transition-state theory on rev-vdW-DF2//r2SCAN+rVV10 run on hydroxyl-covered (-111) face of monoclinic-phase HfO2 with 2.3 singly coordinated and 2.3 bridging OH species per nm², reaction Hf(NMe2)4 → Hf(NMe2)3* + NMe2* (Hf(NMe2)4 = tetrakis(dimethylamido)hafnium) at a full inhibitor layer of aniline (bound by aniline + OH* → C6H6N* + H2O; 4.6 per nm²), less one molecule per cell,, at a gas pressure of 10 Pa, in a 1.31 nm² simulation cell (remark: not checked against measurements; from a constrained structure, not a true saddle; the final products' energy is unknown; with estimated vibrations) finished: log10 of the net rate per site in s⁻¹, ignoring competing reactions (150 °C) = -55.0, log10 of the net rate per site in s⁻¹, ignoring competing reactions (250 °C) = -46.2, log10 of the net rate per site in s⁻¹, ignoring competing reactions (350 °C) = -40.2